Simulation summary

N₄ScZr₃ [Pm-3m] / MS2 (remark: doubtful: it includes the strain energy of another functional's geometry) / energy relative to the composition-weighted average of ZrN and ScN in their Fm-3m forms -22.67 meV atom⁻¹